crystal; case; method; remark; normal stress at 11.25% elongation [GPa]; normal stress at 12% elongation [GPa]
Si substituting for Mo at the Σ5 (310)[001] symmetric tilt grain boundary in bcc Mo; 1 Si/(0.31 nm² GB), tension ⊥ GB, T = 0 K, fixed lateral cell, 52-site bicrystal, min. width 5.2 Å, GB–GB distance 13 Å, ε vs. clean bicrystal length, tension > 0; RPBE; not fully relaxed; 17.6; 16.6